cubic RhSi$_2$ in Fm$\bar{3}$m, #225 by rSCAN => formation enthalpy -0.4 eV/atom
orthorhombic In$_2$Cu$_2$Au$_7$ in Immm, #71 by DFT (r2SCAN) => formation enthalpy -0.1 eV/atom
tetragonal Cu$_3$IrSc$_4$ in I4/mmm, #139, I4/mmm site ordering, fraction of unlike pairs = 50% by DFT (PBEsol) => formation enthalpy -0.5 eV/atom
cubic ZnPb$_3$S$_4$ in P$\bar{4}$3m, #215 by DFT-LDA => formation enthalpy -0.4 eV/atom
rhombohedral PtPu in R$\bar{3}$m, #166 by MACE-MPA-0 (machine-learned potential) (remark: not the ground state) => formation enthalpy -0.4 eV/atom
monoclinic Ca$_2$P$_2$O$_7$ in C2/m, #12 by DFT (PBEsol) => formation enthalpy -2.8 eV/atom [observed: Ca2P2O7 (phase not stated): formation enthalpy = -797 kcal/mol (308 K)]
trigonal Sn$_4$S$_2$Se$_5$Te in P3m1, #156 by DFT (r2SCAN) (remark: doubtful: it includes the strain energy of another functional's geometry) => formation enthalpy -0.4 eV/atom
Cd4HgS2Te3 in Cm by DFT (PBEsol) => formation enthalpy -0.4 eV/atom
monoclinic ordered In$_{0.5}$Ga$_{1.5}$O$_3$ in Cm, #8 by SevenNet-0 (machine-learned potential) => formation enthalpy -1.7 eV/atom
tetragonal ZnBa$_3$P$_2$O in P4/mmm, #123 by MS-B86bl => formation enthalpy -1.3 eV/atom
ZrTaAg8 in C2/m by DFT-LDA (remark: doubtful: it includes the strain energy of another functional's geometry) => formation enthalpy 0.1 eV/atom
Mn6Zn7 in R-3m by hybrid DFT (HSE06) (remark: not the ground state) => formation enthalpy 0.0 eV/atom
Hg2Mg3Se5 in R3m by SCAN+rVV10 (remark: doubtful: it includes the strain energy of another functional's geometry) => formation enthalpy -0.9 eV/atom
rhombohedral GaLaB$_2$O$_6$ in R$\bar{3}$, #148 by DFT (PBEsol) => formation enthalpy -2.7 eV/atom
orthorhombic ScGe$_2$ in Cmcm, #63 by DFT (PBEsol) => formation enthalpy -0.7 eV/atom
tetragonal Cd$_4$SrGe$_3$ in P4/mmm, #123 by optB88-vdW => formation enthalpy -0.2 eV/atom
BaScIn2O6 in R-3 by MACE-MPA-0 (machine-learned potential) => formation enthalpy -2.2 eV/atom
tetragonal AlCd$_4$Hf$_5$ in P4/mmm, #123 by PBEsol+SOC => formation enthalpy -0.1 eV/atom
rhombohedral Ta$_5$CN$_4$ in R$\bar{3}$m, #166 by DFT (r2SCAN) => formation enthalpy -0.9 eV/atom
orthorhombic ZnMgSrSb$_2$ in Cmc2$_1$, #36 by PET-MAD-S 1.6 (machine-learned potential) => formation enthalpy -0.7 eV/atom
tetragonal RhMn$_5$ in P4/mmm, #123 by DFT (r2SCAN) => formation enthalpy 0.0 eV/atom
ZrTiPd2 in P4/mmm by DFT (r2SCAN) => formation enthalpy -0.6 eV/atom
tetragonal Au$_5$Ba$_2$Sb$_2$As in P$\bar{4}$m2, #115 by hybrid DFT (HSE06) (remark: doubtful: it includes the strain energy of another functional's geometry) => formation enthalpy -0.5 eV/atom
monoclinic Au$_4$Pd$_3$Ta$_2$ in C2/m, #12 by hybrid DFT (HSE06) => formation enthalpy -0.3 eV/atom
Y2ZrO3 in P-3m1 by RPA@r2SCAN => formation enthalpy -2.8 eV/atom
triclinic C$_6$H$_{12}$N$_2$O$_4$ in P$\bar{1}$, #2 by r2SCAN+D3(BJ) => formation enthalpy -0.5 eV/atom
tetragonal Ba$_2$KRbP$_2$ in P$\bar{4}$m2, #115 by MS-B86bl => formation enthalpy -0.7 eV/atom
orthorhombic NiCo$_5$Fe$_6$ in Immm, #71 by MACE-MPA-0 (machine-learned potential) => formation enthalpy 0.0 eV/atom
trigonal ZrHf$_3$Se$_3$Te$_5$ in P3m1, #156 by vdW-DF-cx (remark: doubtful: it includes the strain energy of another functional's geometry) => formation enthalpy -1.1 eV/atom
orthorhombic SnGaLiSe$_4$ in Ama2, #40 by hybrid DFT (HSE06) => formation enthalpy -0.7 eV/atom
tetragonal MnCdSi in P4/nmm, #129 by OFR2 (remark: doubtful: it includes the strain energy of another functional's geometry) => formation enthalpy 0.0 eV/atom
CsMg2Ca2As3 in Pmmm by DFT (PBEsol) => formation enthalpy -0.8 eV/atom